Computed values

When a neutral vacancy on the arsenic sublattice in CuPt-ordered GaAs0.5Sb0.5 (28-atom supercell, referenced to the pure elements) is calculated with r²SCAN, the formation energy is 3.0 eV.